Simulation summary

According to optB88-vdW on rev-vdW-DF2 geometries, an ordered monolayer of the phosphonic acid C18H39O3P (R-PO(OH)2 → RPO3* + H2, R = octadecyl) on clean nickel (111) surface (3.21 molecules/nm², 1 per cell) (remark: not checked against measurements; uncertain by about 0.2 μB) has a change in the ferromagnetic slab's spin magnetic moment on monolayer formation of 0.4 μB per molecule.

At the BEEF-vdW on rev-vdW-DF2 geometries level, an ordered monolayer of the carboxylic acid C7H5F9O2 (R-COOH → RCOO* + ½ H2, R = 1H,1H,2H,2H-perfluorohexyl) on clean cobalt (0001) surface (2.72 molecules/nm², 1 per cell) (remark: not checked against measurements; uncertain by about 0.2 μB) shows a change in the ferromagnetic slab's spin magnetic moment on monolayer formation of 0.0 μB per molecule.